Crystal & Symmetry & Case & Method & Remark & Result \\
\hline
Mg on Ga's site with added H near the interface of Al2O3 on GaN(0001) & - & 6.2 Å into the GaN from interface 1, the Ga face, (0001), of GaN against Al2O3 & HISS & one site in one model; shallow levels aren't counted & stable charge state q for EF anywhere in the GaN band gap 0.00 e \\
wurtzite GaN & No. 186 & complex formed by a fluorine-on-nitrogen substitution and a zinc-on-gallium substitution, charge 0, spin 1/2, about C1 symmetry, nucleus: F with 2 Ga at 1.98 to 1.99 Å and 1 Zn at 2.20 Å, part of the defect, 2.64 Å from the atom with the most spin & PBEsol on HSE06 geometries & this charge is never the stable one & net spin within the atom's Voronoi cell 0.116 electrons \\
α-cristobalite SiO2(101) slab bearing 4.9 single silanols (≡Si-OH) per square nanometer of surface & - & band of the Si-O stretch of OH bonded to Si (mixed with the bend of OH bonded to Si; motion of the slab's own bonds; the lower in wavenumber of 2 such; 2 modes per cell) at the reacting site before the step O-SiMe3* + SiH2Cl2 → O-SiH2Cl* + SiMe3Cl (earlier: SiMe3(NMe2) binds at O-H and loses NMe2 as HNMe2), 1.6 nm² cell & DFT (PBEsol) & - & average length of the stretching bonds 1.643 Å \\
clean InAs(111)B-2×2 & - & reaction PH3(g) → PH2* + H* (dissociative adsorption) at two atoms of one trimer (bare As and bare As), 1.92 nm² cell & transition-state theory on RPBE//r2SCAN+rVV10 & r2SCAN+rVV10 missed its lab check on barriers & log rate (base 10, s⁻¹ per free site) with the gas at 1 Torr as the initial state, at 400 °C -12.1; log rate (base 10, s⁻¹ per free site) with the gas at 1 Torr as the initial state, at 550 °C -9.1; log rate (base 10, s⁻¹ per free site) with the gas at 1 Torr as the initial state, at 700 °C -7.1 \\